Calculated properties

When Hf4Ir4Co4Zn3In in P-43m is calculated with PBEsol+DMFT, the largest local d moment surviving at long times in the paramagnet is 0.337 μ_B, the instantaneous d-shell moment (maximum over sites) is 1.430 μ_B and the effective mass enhancement is 1.534.
When In substituting for Pt in L10 FePt in P4/mmm (1 in 16) is calculated with r2SCAN (remark: doubtful), the net μ_spin per cell is 55.88 μ_B.